Simulation summary

- monoclinic ordered Mg0.5Cd0.5Sb2 in P21: r2SCAN logarithmic mean energy of the phonons that couple with 0.1 holes per atom in r2SCAN 5.1 meV